Crystal  Space group  Theory  Electronic density of states near the Fermi level (within about 0.4 eV) [states/eV per atom]
Ni3Bi2Se2  I2_13, no. 199  HSE06  0.227